* orthorhombic AuCuSn8 in C222, +1.6% [010] uniaxial strain: GGA-PBE E_strain 0.373 meV per atom, uniaxial stress σ (positive in tension) 0.215 GPa
* marcasite-type RuSb2 in Pnnm, +1.5% biaxial strain in the (100) plane, other dimensions held: GGA-PBEsol E_strain 8.146 meV per atom, mean in-plane normal stress in the tension-positive convention 4.103 GPa
* orthorhombic CoNi2Si6 in Immm, +1.5% [100] uniaxial strain: MACE-MPA-0 (machine-learned potential) E_strain 1.595 meV per atom, uniaxial stress σ (positive in tension) 2.558 GPa
* tetragonal BST50 in P4/mmm, (110) plane strained biaxially by +1.2%: GGA-PBEsol E_strain 3.541 meV per atom, mean in-plane normal stress in the tension-positive convention 4.027 GPa
* hexagonal ordered Hf0.5Zr0.5 in P-6m2, (0001) plane strained biaxially by +1%: SevenNet-l3i5 (machine-learned potential) E_strain 1.110 meV per atom, mean in-plane normal stress in the tension-positive convention 0.809 GPa
* tetragonal Co3Fe in P4/mmm, (001) plane strained biaxially by +2%: MEAM (force field) E_strain 9.475 meV per atom, mean in-plane normal stress in the tension-positive convention 2.191 GPa
* monoclinic sodium chromite in C2/m, (001) plane strained biaxially by +1.5%: PET-OMat-S (machine-learned potential) E_strain 4.901 meV per atom, mean in-plane normal stress in the tension-positive convention 4.790 GPa
* triclinic Ge2O8SiSn in P-1, (001) plane strained biaxially by +1%: CHGNet 0.3.0 (machine-learned potential) E_strain 1.877 meV per atom, mean in-plane normal stress in the tension-positive convention 2.967 GPa
* indium monoselenide, sheet, in-plane strain: -1%, biaxial: GGA-PBE E_strain 1.499 meV per atom, mean in-plane stress (σ_xx + σ_yy)/2 (negative in compression) -0.656 N/m
* ideal beta-cristobalite germanium dioxide, (110) plane strained biaxially by -1%: AM05 E_strain 2.044 meV per atom, mean in-plane normal stress in the tension-positive convention -1.542 GPa
* galena (lead sulfide), +1.5% [110] uniaxial strain: PW91 E_strain 1.131 meV per atom, uniaxial stress σ (positive in tension) 0.933 GPa
* tetragonal ordered Mg0.5Hg0.5S in P-4m2, (001) plane strained biaxially by -3.6%: GGA-PBE E_strain 10.44 meV per atom, mean in-plane normal stress in the tension-positive convention -1.884 GPa
* Mo2Se3Te in P3m1, -1.5% biaxial strain in the (0001) plane: PET-OMat-S+D3(BJ) (machine-learned potential) E_strain 5.942 meV per atom, mean in-plane normal stress in the tension-positive convention -3.118 GPa
* anti-CdCl2-type cesium oxide in R-3m, (0001) plane strained biaxially by +1.2%: PET-MAD-S 1.6 (machine-learned potential) (remark: doubtful: it relaxed to a cell whose proportions differ from the given one's by over 8%) E_strain 0.397 meV per atom, mean in-plane normal stress in the tension-positive convention 0.195 GPa
* SnGe in P63mc, -0.8% uniaxial strain along [11-20]: GFN1-xTB (tight binding) E_strain 0.387 meV per atom, uniaxial stress σ (positive in tension) -0.544 GPa
* tetragonal Pb4S3SnTe2 in I4mm, +1% [110] uniaxial strain: LDA E_strain 1.095 meV per atom, uniaxial stress σ (positive in tension) 1.272 GPa
* InAlN2 in Cm, +1.2% biaxial strain in the (100) plane: r²SCAN E_strain 3.806 meV per atom, mean in-plane normal stress in the tension-positive convention 3.992 GPa
* monoclinic CuNi in C2/m, -1.2% [010] uniaxial strain: EAM (force field) E_strain 1.109 meV per atom, uniaxial stress σ (positive in tension) -2.666 GPa
* hexagonal Mg10PbZn in P-62m, +1.5% biaxial (0001) strain at constant perpendicular cell length: SevenNet-0 (machine-learned potential) E_strain 2.508 meV per atom, mean in-plane normal stress in the tension-positive convention 1.141 GPa
* tetragonal CdHgTe4Zn2 in I-4, uniaxially strained by +2.25% along [110], zero transverse strain: PET-OMat-S (machine-learned potential) E_strain 3.414 meV per atom, uniaxial stress σ (positive in tension) 1.442 GPa
* W4MoN5 in P-6m2, +1% biaxial strain in the (0001) plane: SevenNet-0 (machine-learned potential) E_strain 4.524 meV per atom, mean in-plane normal stress in the tension-positive convention 6.763 GPa
* WS3 in Pm-3m, -1.2% biaxial strain in the (111) plane: GFN1-xTB (tight binding) E_strain 2.690 meV per atom, mean in-plane normal stress in the tension-positive convention -1.434 GPa
* Cd2ZnS2Se in I-4m2, +0.5% biaxial strain in the (001) plane: GGA-PBEsol E_strain 0.134 meV per atom, mean in-plane normal stress in the tension-positive convention 0.274 GPa
* Sr3GeS in P3m1, +3% biaxial strain in the (0001) plane, other dimensions held: SevenNet-l3i5 (machine-learned potential) E_strain 12.37 meV per atom, mean in-plane normal stress in the tension-positive convention 1.535 GPa
* monoclinic ordered GaTe0.25Se0.75 in P2/m, +4.5% biaxial (001) strain at constant perpendicular cell length: PBE+D3(BJ) E_strain 30.38 meV per atom, mean in-plane normal stress in the tension-positive convention 3.845 GPa
* GaAl3O6 in Pm, +2.4% biaxial strain in the (001) plane, other dimensions held: PET-OMAD-S (machine-learned potential) E_strain 18.50 meV per atom, mean in-plane normal stress in the tension-positive convention 12.36 GPa
* monoclinic ordered RuGe0.5Si0.5 in P21, -0.75% [010] uniaxial strain: GGA-PBE E_strain 0.411 meV per atom, uniaxial stress σ (positive in tension) -1.226 GPa
* trigonal AuCoSn2 in P3m1, (0001) plane strained biaxially by +1%: GGA-PBEsol E_strain 1.513 meV per atom, mean in-plane normal stress in the tension-positive convention 1.518 GPa
* trigonal ordered Mg0.25Zn0.75O in P3m1, +3% biaxial (0001) strain at constant perpendicular cell length: PET-MAD-S 1.6 (machine-learned potential) E_strain 20.39 meV per atom, mean in-plane normal stress in the tension-positive convention 8.680 GPa
* Ti5Ge3 in P63/mcm, +3% uniaxial strain along [0001]: SevenNet-0 (machine-learned potential) E_strain 6.244 meV per atom, uniaxial stress σ (positive in tension) 4.090 GPa
* cubic Ba2O6SnZr in Fm-3m, (001) plane strained biaxially by +2%: PET-OMat-S (machine-learned potential) E_strain 10.05 meV per atom, mean in-plane normal stress in the tension-positive convention 5.192 GPa
* zirconium molybdate, sheet, in-plane strain: +0.5%, biaxial: GGA-PBE E_strain 0.174 meV per atom, mean in-plane stress (σ_xx + σ_yy)/2 (negative in compression) 0.407 N/m